Calculations on the (10-11) surface of Ti2Au2C [R-3m] (5.2 Å film) with r²SCAN yield a surface energy of 1.61 J/m².
Calculations on the (100) face of MgMnSi [#129] (3.8 Å thick layer) with r²SCAN (remark: doubtful) yield a surface energy of 1.31 J/m².
Calculations on the (11-20) surface of LaCrAs2 [R-3m] (6.0 Å film) with HSEsol (remark: doubtful: it includes the strain energy of another functional's geometry) yield a surface energy of 1.23 J/m².
Calculations on the (11-20) face of RbSbTe2 [#160] (4.4 Å thick layer) with r²SCAN (remark: doubtful: it includes the strain energy of another functional's geometry) yield a surface energy of 0.14 J/m².